{"formula": "Zn3HgO4", "sg": "Pmn21, No. 31", "xc": "M06-2X", "remark": "doubtful", "calculated largest energy gap near the Fermi level [eV]": 4.531}
{"formula": "ZrLi2Rb2Te4", "sg": "C2, No. 5", "case": "neutral tellurium-site vacancy (V_Te), supercell size: 36 atoms", "xc": "mBEEF", "calculated largest energy gap near the Fermi level [eV]": 1.356, "calculated gap between the highest occupied and lowest unoccupied levels [eV]": 0.863}
{"formula": "PdSrF6", "sg": "R-3, No. 148", "case": "neutral hydrogen interstitial defect (H_i), supercell size: 32 atoms", "xc": "HSE", "calculated largest energy gap near the Fermi level [eV]": 2.935, "calculated gap between the highest occupied and lowest unoccupied levels [eV]": 2.935, "net μ_spin per cell [μ_B]": 1, "largest local magnetic moment (spin contribution) [μ_B]": 0.662}
{"formula": "Zn2SiO4", "sg": "I-42d", "lab value": "Zn2SiO4 (willemite, R-3): band gap 5.4 eV", "xc": "r²SCAN", "calculated largest energy gap near the Fermi level [eV]": 3.410, "calculated gap between the highest occupied and lowest unoccupied levels [eV]": 3.410}
{"formula": "Mo3S2SeTe3", "sg": "Cm, No. 8", "case": "vanadium on the molybdenum site (next to 1 S, 2 Se and 3 Te), sublattice concentration 1/15", "xc": "HSE", "calculated largest energy gap near the Fermi level [eV]": 0.989, "calculated gap between the highest occupied and lowest unoccupied levels [eV]": 0.000}
{"formula": "InCu2ScO4", "sg": "R-3m, No. 166", "case": "neutral copper-on-indium antisite defect (Cu_In), supercell size: 32 atoms", "xc": "GGA-PBEsol", "calculated largest energy gap near the Fermi level [eV]": 0.616, "calculated gap between the highest occupied and lowest unoccupied levels [eV]": 0.090}
{"formula": "AlInSc6N8", "sg": "P-42m, No. 111", "case": "neutral scandium-site vacancy (V_Sc) (site 3 of 3), supercell size: 32 atoms", "xc": "HSE", "calculated largest energy gap near the Fermi level [eV]": 2.311, "calculated gap between the highest occupied and lowest unoccupied levels [eV]": 0.000}
{"formula": "Ga2InTeSe2", "sg": "P3m1, No. 156", "case": "sulfur on the tellurium site (S_Te) (site 2 of 2), sublattice concentration 1/8", "xc": "PBEsol+D3(BJ)", "calculated largest energy gap near the Fermi level [eV]": 0.254, "calculated gap between the highest occupied and lowest unoccupied levels [eV]": 0.254}